Crystal & Case & Method & Remark & O K-edge absorption onset at a cross section of 0.25 Mb [eV] & Normalized first moment of the O K-edge XAS spectrum over 528–548 eV [eV] & Location of the 1st of 4 maxima in the O K-edge absorption cross-section [eV] & O K-edge XAS peak position (peak 2 of 4) [eV] & Energy of the 3rd of 4 peaks in the O K-edge XAS spectrum [eV] & O K-edge XAS peak position (4th of 4 peaks) [eV] \\
\hline
amorphous oxide of Ga and Zn in the atomic ratio 1:2 & O atom (neighbours Ga at 1.87 Å (which has 4 O), Ga at 1.89 Å (4 O), Zn at 2.08 Å (4 O), Zn at 2.10 Å (4 O)), non-defective cell, melt-quench realization 7, spectrum broadened by 1 eV, photon energies calibrated using the experimental ZnO peak & r²SCAN with half a core hole & such values missed their lab check; a learned potential made the glass & 533.10 & 539.19 & 537.0 & 539.0 & 544.8 & 547.0 \\